Relaxed structures from a DFT study of a kink in the A step (close-packed, with a square microfacet) on the (111) surface of Al (Fm-3m); unreconstructed, from the vicinal (9 7 13) surface with kinks 7.1 Å apart and terraces 9.5 Å wide

They can include metastable forms, forms that only their symmetry keeps from distorting, and reference structures, such as a clean host or a free molecule. Many lattices were held, and may come from another functional.

A slab (75 Al atoms), relaxed in PBEsol:
75
Lattice="7.5157 0 0 1.6105 9.2827 0 0 0 29.2" pbc="T T F"
Al 7.983 3.95 6.122
Al 5.351 4.79 6.294
Al 2.666 5.607 6.484
Al 7.48 6.581 6.744
Al 4.827 7.428 6.939
Al 2.156 8.283 7.142
Al 6.979 9.214 7.378
Al 2.687 0.807 7.58
Al 7.526 1.713 7.683
Al 4.833 2.61 7.959
Al 2.183 3.496 8.282
Al 6.974 4.454 8.619
Al 4.289 5.337 8.825
Al 1.617 6.242 9.052
Al 6.455 7.15 9.296
Al 3.776 8.034 9.496
Al 8.603 8.941 9.71
Al 4.296 0.564 9.937
Al 1.593 1.458 10.133
Al 6.44 2.348 10.353
Al 3.775 3.249 10.618
Al 1.1 4.154 10.866
Al 5.913 5.062 11.133
Al 3.234 5.966 11.366
Al 8.068 6.876 11.596
Al 5.371 7.772 11.819
Al 2.695 8.67 12.041
Al 5.91 0.29 12.266
Al 3.218 1.188 12.488
Al 0.537 2.088 12.712
Al 5.376 2.986 12.948
Al 2.692 3.88 13.188
Al 7.524 4.783 13.437
Al 4.837 5.683 13.686
Al 2.151 6.587 13.92
Al 6.984 7.482 14.148
Al 4.301 8.383 14.378
Al 0 0 14.6
Al 4.825 0.899 14.822
Al 2.142 1.8 15.052
Al 6.975 2.696 15.28
Al 4.289 3.6 15.514
Al 1.602 4.5 15.763
Al 6.434 5.403 16.012
Al 3.75 6.296 16.252
Al 8.589 7.195 16.488
Al 5.908 8.095 16.712
Al 3.216 8.993 16.934
Al 6.431 0.613 17.159
Al 3.755 1.511 17.381
Al 1.058 2.407 17.604
Al 5.892 3.316 17.834
Al 3.214 4.221 18.067
Al 8.026 5.128 18.334
Al 5.351 6.034 18.582
Al 2.686 6.935 18.847
Al 7.533 7.825 19.067
Al 4.83 8.719 19.263
Al 0.524 0.342 19.49
Al 5.351 1.248 19.704
Al 2.671 2.133 19.904
Al 7.509 3.041 20.148
Al 4.837 3.946 20.375
Al 2.152 4.829 20.581
Al 6.943 5.786 20.918
Al 4.293 6.672 21.241
Al 1.6 7.57 21.517
Al 6.44 8.476 21.62
Al 2.148 0.068 21.822
Al 6.971 0.999 22.058
Al 4.299 1.855 22.261
Al 1.646 2.701 22.456
Al 6.46 3.675 22.716
Al 3.775 4.493 22.906
Al 1.143 5.333 23.078

A slab (20 Al atoms), relaxed in PBEsol:
20
Lattice="2.8407 0 0 1.4203 9.3137 0 0 0 23.6" pbc="T T F"
Al 3.551 5.363 6.036
Al 2.13 7.697 6.608
Al 2.13 0.737 7.176
Al 0.71 3.113 7.659
Al 2.13 5.529 8.473
Al 3.551 7.907 9.069
Al 0.71 0.979 9.651
Al 2.13 3.347 10.191
Al 3.551 5.74 10.914
Al 2.13 8.116 11.504
Al 2.13 1.197 12.096
Al 0.71 3.574 12.686
Al 2.13 5.967 13.409
Al 3.551 8.334 13.949
Al 0.71 1.407 14.531
Al 2.13 3.784 15.127
Al 3.551 6.201 15.941
Al 2.13 8.576 16.424
Al 2.13 1.617 16.992
Al 0.71 3.951 17.564

A slab (52 Al atoms), relaxed in PBEsol:
52
Lattice="7.5157 0 0 1.6105 9.2827 0 0 0 23.8" pbc="T T F"
Al 5.563 5.024 6.067
Al 2.941 5.86 6.26
Al 7.77 6.672 6.452
Al 5.072 7.654 6.722
Al 2.411 8.497 6.907
Al 5.651 0.071 7.103
Al 2.955 1.007 7.338
Al 7.794 1.88 7.531
Al 5.115 2.784 7.637
Al 2.417 3.684 7.912
Al 7.276 4.567 8.242
Al 4.56 5.52 8.582
Al 1.874 6.408 8.798
Al 6.713 7.304 9.025
Al 4.039 8.213 9.267
Al 8.873 9.1 9.462
Al 4.573 0.729 9.674
Al 1.877 1.634 9.894
Al 6.685 2.529 10.09
Al 4.013 3.42 10.324
Al 1.346 4.318 10.596
Al 6.188 5.225 10.85
Al 3.499 6.122 11.123
Al 8.332 7.028 11.346
Al 5.643 7.932 11.569
Al 2.952 8.836 11.794
Al 6.174 0.447 12.006
Al 3.484 1.35 12.231
Al 0.794 2.255 12.454
Al 5.628 3.16 12.677
Al 2.938 4.057 12.95
Al 7.781 4.964 13.204
Al 5.114 5.862 13.476
Al 2.441 6.754 13.71
Al 7.249 7.649 13.906
Al 4.553 8.554 14.126
Al 0.253 0.183 14.338
Al 5.087 1.069 14.533
Al 2.413 1.979 14.775
Al 7.252 2.875 15.002
Al 4.566 3.763 15.218
Al 1.85 4.715 15.558
Al 6.709 5.599 15.888
Al 4.011 6.499 16.163
Al 1.332 7.403 16.269
Al 6.171 8.276 16.462
Al 3.475 9.212 16.697
Al 6.715 0.786 16.893
Al 4.054 1.629 17.078
Al 1.356 2.611 17.348
Al 6.185 3.422 17.54
Al 3.563 4.258 17.733
